First-principles data

* rubidium magnesium gold selenide RbMgAuSe2 in Cmme, fixed RbMgAuTe2 cell: HISS+SOC calculated smallest direct gap 2.973 eV